[r2SCAN+rVV10] initially bare Si(100), with buckled dimers (p(2×2)), after adsorbing 5.1 HBr per nm², 1.18 nm² cell (remark: a rebuilt layer, which a real surface needn't reach; from a provisional projection): mean ICOHP of the intact back bonds to Si before the modification (surface Si bonded to 1 H of the added atoms) = -5.51 eV, mean ICOHP of the intact back bonds to Si after the modification (surface Si bonded to 1 H of the added atoms) = -5.41 eV
[r2SCAN+rVV10] a-Si₂N₂O surface with 1.7 NH₂, 3.4 OH and 3.4 NH per nm², after 5.1 HCl per nm² have adsorbed, 1.18 nm² cell (remark: a rebuilt layer, which a real surface needn't reach; from a provisional projection; one patch of a glass that a learned potential made; the starting surface has a lower form): mean ICOHP of the intact back bonds to Si before the modification (surface N bonded to 1 H of the added atoms) = -8.29 eV, mean ICOHP of the intact back bonds to Si after the modification (surface N bonded to 1 H of the added atoms) = -7.59 eV